Computed values

Compound	Case	Method	Remark	Harmonic wavenumber [cm-1]
otherwise hydrogen-terminated Si(110) surface	band of the twist of SiH2 bonded to C and Si (mixed with the rock of CH3 bonded to Si; bend of SiH bonded to three Si; one mode per cell) at the reacting site after the step SiH3CH3(g) → SiH2CH3* + H* (at two bonded surface atoms (bare Si and bare Si)), cell covering 1.3 square nanometres	rev-vdW-DF2	the product may have lower forms	592
low-cristobalite SiO$_{2}$(101) (single-silanol coverage: 4.9 nm⁻²)	band of the Zr-O stretch of O bonded to Hf and Zr (mixed with the skeletal bend at Hf bonded to five O; skeletal bend at Zr bonded to three Cl and two O; one mode per cell) at the reacting site after the step Hf-O-H* + ZrCl4 → Hf-O-ZrCl3* + HCl (earlier: HfCl4 binds at O-H and loses Cl as HCl, then H2O replaces the grafted group's Cl with OH, releasing HCl (three times)), cell covering 1.6 square nanometres	rev-vdW-DF2	such values missed their lab check in r2SCAN+rVV10; the product may have lower forms; less sure, as it couples to atoms that were held	606